Ti3Pt (space group Pm-3n), -2% biaxial strain in the (111) plane; MEAM (force field); strain energy 7.219 meV/atom; average in-plane stress (σxx + σyy)/2 (tensile > 0) -3.662 GPa